Calculated properties

When an In atom (bonded to 5 O at 2.04 to 2.28 Å) in InGaZnO4 in a low-density amorphous state at 5.24 g/cm³ (defect-free, quenched sample 2) is calculated with LAK on r²SCAN geometries (remark: such values missed their lab check, which had only other elements; a learned potential made the glass), the ¹¹⁵In C_Q is 150 MHz.